Computed values

[r2SCAN+rVV10] C9H8INO2S (space group P-1): splitting of the top two valence bands = 0.11 eV
[r2SCAN+rVV10] cesium silver selenide CsAg3Se2 (space group C2/m): splitting of the top two valence bands = 0.01 eV
[r2SCAN+rVV10] SrCaMgAsP (space group Cmc2_1): splitting of the top two valence bands = 0.18 eV
[DFT-r2SCAN] neodymium yttrium chromium nitride NdYCrN4 (space group P2_1/m): splitting of the top two valence bands = 0.40 eV
[DFT-r2SCAN] K2CdGe2O6 (space group C222_1): splitting of the top two valence bands = 0.10 eV
[r2SCAN+rVV10] Sc2I2Cl (space group C2/m): splitting of the top two valence bands = 0.20 eV
[DFT-r2SCAN] lead magnesium uranium oxide Pb2MgUO6 (space group P2_1/c): splitting of the top two valence bands = 0.00 eV
[r2SCAN+rVV10] TlIn2AcBr6 (space group R3): splitting of the top two valence bands = 0.20 eV
[r2SCAN+rVV10] Sn2SeCl2 (space group R-3m): splitting of the top two valence bands = 1.46 eV
[r2SCAN+rVV10] lithium thallium scandium chloride Li2TlScCl6 (space group R-3): splitting of the top two valence bands = 0.45 eV
[r2SCAN+rVV10] C11H13NO3S (space group P-1): splitting of the top two valence bands = 0.01 eV
[DFT-r2SCAN] scandium tungsten nitride ScWN3 (space group P2_1/m): splitting of the top two valence bands = 0.32 eV
[r2SCAN+rVV10] thorium tin telluride ThSnTe3 (space group P2_1/m): splitting of the top two valence bands = 0.58 eV
[DFT-r2SCAN] cesium bismuth palladium fluoride CsBiPdF6 (space group Cm): splitting of the top two valence bands = 0.17 eV
[r2SCAN+rVV10] potassium phosphide K3P11 (space group Pbcn): splitting of the top two valence bands = 0.00 eV
[r2SCAN+rVV10] barium scandium indium selenide Ba2ScInSe5 (space group Cmc2_1): splitting of the top two valence bands = 0.03 eV
[r2SCAN+rVV10] C6H10FNO4 (space group P-1): splitting of the top two valence bands = 0.01 eV
[r2SCAN+rVV10] RbBiTeSe (space group R3m): splitting of the top two valence bands = 0.18 eV
[r2SCAN+rVV10] rubidium potassium indium bromide RbK2In3Br6 (space group C2/m): splitting of the top two valence bands = 0.07 eV
[DFT-r2SCAN] CaZrO3 (space group Cmcm): splitting of the top two valence bands = 0.18 eV
[DFT-r2SCAN] thallium lead rhodium fluoride TlPbRhF6 (space group P-31c): splitting of the top two valence bands = 0.00 eV
[DFT-r2SCAN] Ba9Y2Si6O24 (space group R-3): splitting of the top two valence bands = 0.00 eV
[DFT-r2SCAN] CuCd2InS4 (space group I-42m): splitting of the top two valence bands = 0.00 eV
[DFT-r2SCAN] calcium cerium fluoride Ca2CeF8 (space group C2/m): splitting of the top two valence bands = 0.00 eV
[DFT-r2SCAN] CsSnBO3 (space group P2_13): splitting of the top two valence bands = 0.00 eV
[r2SCAN+rVV10] C13H19ClO3 (space group P2_1): splitting of the top two valence bands = 0.00 eV
[r2SCAN+rVV10] C7H5Cl2O2Re (space group P21/m): splitting of the top two valence bands = 0.00 eV
[r2SCAN+rVV10] Rb2OsO2Cl4 (space group I4/mmm): splitting of the top two valence bands = 1.37 eV
[r2SCAN+rVV10] C4H4IN3 (space group Cmce): splitting of the top two valence bands = 0.00 eV
[r2SCAN+rVV10] Rb2ZrBr4F2 (space group C2/m): splitting of the top two valence bands = 0.31 eV
[DFT-r2SCAN] rubidium potassium cadmium hydride Rb3KCd2H8 (space group P-3m1): splitting of the top two valence bands = 0.28 eV
[DFT-r2SCAN] silver gold fluoride AgAuF6 (space group R-3): splitting of the top two valence bands = 0.00 eV